Calculated properties

compound  space group  case  theory  result
KNbS3  P2_1/m, monoclinic  -  r2SCAN+rVV10  conduction-band effective mass along b 0.22 m₀; m_e* at 13° from c 3.9 m₀; effective mass of electrons at an angle of 13° to the normal of the (100) plane 5.9 m₀
BaMg2RuGa  P4/mmm, tetragonal  -  r²SCAN  d_NN(Ru–Ga) 2.45 Å; d_NN(Mg–Ru) 2.54 Å; d_NN(Ba–Mg) 3.53 Å
(NH4)2Cu(PO3F)2·2H2O  C2/m, monoclinic  -  r2SCAN+rVV10  density ρ 2.39 g/cm3
Hf2ZrInC  P4/mmm, tetragonal  -  r²SCAN  mean ε2 over 800–2500 nm (interband only, no Drude term) 16
KMnCuAs2  I-4m2, tetragonal  -  r²SCAN  saturation magnetization 0.32 T; spin polarization at E_F 100 %
NiRhO4  Cmmm  -  r2SCAN+U  magnetic moment 0.01 μB per atom
ordered ScHf0.75Ti0.25N2  R-3m, rhombohedral  -  r²SCAN  bulk modulus B_0 244 GPa
Rb2Mg2BiSb  P4mm, tetragonal  -  r2SCAN+rVV10  ΔE_f -0.68 eV atom⁻¹
CaNi2In2  C2/m, monoclinic  -  r²SCAN  electronic density of states at the Fermi level N(E_F) 0.58 per eV per atom
CaNi2(P2O7)2  P1, triclinic  -  r2SCAN+U  mean atomic volume 11.8 A^3/atom
HfZnGe2  P4/nmm, tetragonal  -  r²SCAN  Re ε_r at 633 nm wavelength 2.9; imaginary part of the dielectric function at 633 nm 27
Ni6PtSb  Fm-3m, cubic  121Sb Mössbauer spectrum  r²SCAN  Sb Mössbauer isomer shift with respect to InSb 2.51 mm/s; Mössbauer quadrupole coupling of antimony 0.00 mm/s
MgTiPt2Sb2  I-42d  -  r²SCAN  mean atomic volume 20.3 A^3/atom
Sc4Ni3Zn  P4/mmm, tetragonal  -  r²SCAN  mean atomic volume 16.3 A^3/atom
Ti3Ni3PdAs4  Pm, monoclinic  -  r²SCAN  mean atomic volume 15.0 A^3/atom
Cu3Mn2F12·12H2O  P-1, triclinic  -  r2SCAN+U  second-order elastic constant C44 15.8 GPa; second-order elastic constant C55 14.4 GPa; second-order elastic constant C66 17.6 GPa; second-order elastic constant C14 -1.3 GPa; second-order elastic constant C15 -3.6 GPa; second-order elastic constant C16 -4.7 GPa